Simulation summary

crystal	case	functional	remark	adsorption energy (negative if bound) [eV]
SiH2(NEt2)2 adsorbed on bare α-Al2O3(0001)	coverage 0.73 per nm², intact	rev-vdW-DF2//r2SCAN+rVV10	not checked against measurements; partly dissociated, with a bond stretched by over 18%	-3.05